Compound & System & Theory & Remark & Core-level Si 2p3/2 binding energy (from the vacuum level of the adsorbate-free surface, calibrated to one measured line) [eV] & Core-level Si 2p3/2 binding-energy shift (relative to the substrate's own line) [eV] \\
\hline
bare Si(100) in the p(2×2) buckled-dimer reconstruction & surface Si atom (bonded to 3 Si, and to N of the adsorbate; 0.3 Å below the adsorbate-free surface's top heavy atom; one of 2 alike) beside reacted N2H4 (split into 2 × NH2 (on Si)), coverage 0.85 per nm² & PBEsol ΔSCF on r²SCAN+rVV10 geometries & other products may be lower & 104.72 & 0.38 \\